Task: estimate the DFT (PBE) result for the (010) surface of Rb2Cs2Se3S3 in Cm (8.0 Å film).
Answer: ionization potential 4.33 eV

Q: What does DFT-LDA give for the (110) zinc blende SiGe surface in F-43m (5.9 Å film, hydrogen-capped)?
A: The ionization potential is 4.81 eV.